{"formula": "orthorhombic C₂V₃", "sg": "No. 63", "case": "Ti replacing vanadium (4-fold site), 1-in-18 replacement", "xc": "DFT-HSE06", "D(E) averaged from about 0.4 eV below to about 0.4 eV above E_F [states/eV per atom]": 0.317}
{"formula": "Nb5Si3", "sg": "Fmmm", "case": "Mg substituting for Nb (11-fold site), 1 in 20", "xc": "DFT-HSE06", "D(E) averaged from about 0.4 eV below to about 0.4 eV above E_F [states/eV per atom]": 0.282}
{"formula": "tetragonal AgCa₂", "sg": "No. 139", "case": "Au replacing Ag, 1-in-9 replacement", "xc": "DFT-r2SCAN", "D(E) averaged from about 0.4 eV below to about 0.4 eV above E_F [states/eV per atom]": 0.790}
{"formula": "monoclinic Al₄W", "sg": "No. 8", "case": "Sn replacing Al (site 2 of 7), 1-in-24 replacement", "xc": "DFT-HSE06", "D(E) averaged from about 0.4 eV below to about 0.4 eV above E_F [states/eV per atom]": 0.188}
{"formula": "trigonal GePd₂", "sg": "No. 157", "case": "As replacing Pd (11-fold site), 1-in-18 replacement", "xc": "DFT-r2SCAN", "D(E) averaged from about 0.4 eV below to about 0.4 eV above E_F [states/eV per atom]": 0.231}
{"formula": "tetragonal Mo₃TiV₄", "sg": "No. 123", "case": "neutral Ti-on-vanadium antisite defect, supercell of 32 atoms", "xc": "DFT-PBEsol", "D(E) averaged from about 0.4 eV below to about 0.4 eV above E_F [states/eV per atom]": 1.250}
{"formula": "cubic NiRuY₂", "sg": "No. 225", "xc": "BLYP", "D(E) averaged from about 0.4 eV below to about 0.4 eV above E_F [states/eV per atom]": 0.569}
{"formula": "tetragonal Al₃Co₂Ti", "sg": "No. 123", "xc": "DFT (LDA)", "D(E) averaged from about 0.4 eV below to about 0.4 eV above E_F [states/eV per atom]": 0.625}